Simulation summary

## V (vanadium) (space group Im-3m, cubic), F at a vacancy trap site, vacancies in equilibrium, under 1 bar of F2, if no compound forms
DFT (r2SCAN) results
remark: not checked against measurements; run without spin, though r2SCAN would give the crystal moments; beyond the dilute limit, so only a formal value
log10 of the fluorine solubility (atoms per host atom) at 100 °C: 12.2
log10 of the fluorine solubility (atoms per host atom) at 400 °C: 5.2
log10 of the fluorine solubility (atoms per host atom) at 800 °C: 2.0

## WC (tungsten carbide) (space group P-6m2, hexagonal), interstitial F atom (F_i), under 1 bar each of HF and H2, if no compound forms
r²SCAN+rVV10 on rescaled r²SCAN geometries results
remark: not checked against measurements
log10 of the fluorine solubility (atoms per host atom) at 100 °C: -73.3
log10 of the fluorine solubility (atoms per host atom) at 400 °C: -43.1
log10 of the fluorine solubility (atoms per host atom) at 800 °C: -29.1

## ZrC (zirconium carbide) (space group Fm-3m, cubic), interstitial F atom (F_i), F takes a site of C and pushes that atom out, under 1 bar of F2, if no compound forms
PBEsol on rescaled r²SCAN geometries results
remark: not checked against measurements; beyond the dilute limit, so only a formal value
log10 of the fluorine solubility (atoms per host atom) at 100 °C: 5.4
log10 of the fluorine solubility (atoms per host atom) at 400 °C: 1.6
log10 of the fluorine solubility (atoms per host atom) at 800 °C: 0.0

## TiTaN2 (space group I41/amd), interstitial F, under 1 bar each of HF and H2, if no compound forms
PBEsol on rescaled r²SCAN geometries results
remark: not checked against measurements; the real crystal is probably full of vacancies, unlike this ideal one
log10 of the fluorine solubility (atoms per host atom) at 100 °C: -70.7
log10 of the fluorine solubility (atoms per host atom) at 400 °C: -41.1
log10 of the fluorine solubility (atoms per host atom) at 800 °C: -27.3